Compound; System; Theory; Remark; BDE at 0 K [eV]
Ru(CO)₃ + Cl channel of gas-phase RuCl(CO)₃ dissociation; -; B2GP-PLYP-D3(BJ)//ωB97X-D3(BJ); not checked against measurements; 3.23
gas-phase ScCl₂(NCO) fragmentation yielding ScCl₂ and NCO; -; B2GP-PLYP-D3(BJ)//ωB97X-D3(BJ); not checked against measurements; 5.51
the gas-phase dissociation PFCl → PF + Cl; -; PBE0-D3(BJ)//ωB97X-D3(BJ); not checked against measurements; 3.56
AlHF + Cl channel of gas-phase AlHFCl dissociation; -; ωB97M-V//ωB97X-D3(BJ); not checked against measurements; 5.16
gas-phase dissociation SnCl(NMe2)2 → SnCl(NMe2) + NMe2; -; ωB97M-V//ωB97X-D3(BJ); not checked against measurements; 0.64
the gas-phase dissociation Ir(NH2)2 → Ir(NH2) + NH2; -; B2GP-PLYP-D3(BJ)//ωB97X-D3(BJ); not checked against measurements; 3.67
gas-phase dissociation SnMe3(dmp) → SnMe3 + dmp; dmp: 3-dimethylaminopropyl; PBE0-D3(BJ)//ωB97X-D3(BJ); not checked against measurements; 2.79
gas-phase dissociation HfCp(OMe)3 → HfCp(OMe)2 + OCH3; -; ωB97M-V//ωB97X-D3(BJ); not checked against measurements; 4.85
ReI₂ + I channel of gas-phase ReI₃ dissociation; -; r²SCAN-D4//ωB97X-D3(BJ); not checked against measurements; 2.32
gas-phase dissociation Ru(EtCp)Me → Ru(EtCp) + CH3; -; r²SCAN-D4//ωB97X-D3(BJ); not checked against measurements; 2.94
the gas-phase dissociation SnCp(OH) → Sn(OH) + Cp; -; PBE0-D3(BJ)//ωB97X-D3(BJ); not checked against measurements; 2.66
the gas-phase dissociation AlCl(SH) → AlCl + SH; -; r²SCAN-D4//ωB97X-D3(BJ); not checked against measurements; 2.30
gas-phase dissociation SnH(NMe2) → SnH + NMe2; -; r²SCAN-D4//ωB97X-D3(BJ); not checked against measurements; 2.55
the gas-phase dissociation NEt2 → CH3CHNCH2CH3 + H; parent molecule: diethylaminyl radical; r²SCAN-D4//ωB97X-D3(BJ); not checked against measurements; 1.43
gas-phase dissociation Nb(O)Me2 → NbMe2 + O; -; PBE0-D3(BJ)//ωB97X-D3(BJ); not checked against measurements; 7.53
the gas-phase dissociation Zr(CH2SiMe3)Cl3 → Zr(CH2SiMe3)Cl2 + Cl; -; r²SCAN-D4//ωB97X-D3(BJ); not checked against measurements; 5.15
RuBr + Br channel of gas-phase RuBr₂ dissociation; -; r²SCAN-D4//ωB97X-D3(BJ); "not checked against measurements; includes a large, rough spin-orbit shift"; 3.62
ZrCl₃(PH₃) + Cl channel of gas-phase ZrCl₄(PH₃) dissociation; -; r²SCAN-D4//ωB97X-D3(BJ); not checked against measurements; 4.72
Hf(NH₃) + Cl channel of gas-phase HfCl(NH₃) dissociation; -; ωB97M-V//ωB97X-D3(BJ); not checked against measurements; 5.62
gas-phase IrF₃(NH₂) fragmentation yielding IrF₃ and NH₂; -; r²SCAN-D4//ωB97X-D3(BJ); not checked against measurements; 3.36
SnO + F channel of gas-phase SnOF dissociation; -; r²SCAN-D4//ωB97X-D3(BJ); not checked against measurements; 3.16
the gas-phase dissociation GaBr3(PMe3) → GaBr2(PMe3) + Br; -; r²SCAN-D4//ωB97X-D3(BJ); not checked against measurements; 3.81
the gas-phase dissociation AlH3(CO) → AlH3 + CO; -; B2GP-PLYP-D3(BJ)//ωB97X-D3(BJ); not checked against measurements; 0.42
the gas-phase dissociation SiCl2(NMe2) → SiCl(NMe2) + Cl; -; B2GP-PLYP-D3(BJ)//ωB97X-D3(BJ); not checked against measurements; 2.67
the gas-phase dissociation MoO2Cl(OH) → MoO2(OH) + Cl; -; B2GP-PLYP-D3(BJ)//ωB97X-D3(BJ); not checked against measurements; 4.40
gas-phase dissociation BH2(SMe) → BH(SMe) + H; -; r²SCAN-D4//ωB97X-D3(BJ); not checked against measurements; 4.18
gas-phase dissociation ZnCp → Zn + Cp; -; ωB97M-V//ωB97X-D3(BJ); not checked against measurements; 0.65
fragmentation of AlBr into aluminum and bromine atoms in the vapor phase; -; ωB97M-V//ωB97X-D3(BJ); not checked against measurements; 4.53
Co + C₂H₄ dissociation channel of the isolated Co(C₂H₄) molecule; -; CCSD(T)//ωB97X-D3(BJ); "not checked against measurements; a ground state's spin is unsure"; 1.00
gas-phase dissociation Cu(acac)(NCMe) → Cu(acac) + MeCN; NCMe: acetonitrile, acac: acetylacetonato; ωB97M-V//ωB97X-D3(BJ); not checked against measurements; 1.10
MoI + I channel of gas-phase MoI₂ dissociation; -; PBE0-D3(BJ)//ωB97X-D3(BJ); not checked against measurements; 2.57
gas-phase dissociation Zr(iPr)Cl3 → Zr(iPr)Cl2 + Cl; -; PBE0-D3(BJ)//ωB97X-D3(BJ); not checked against measurements; 5.02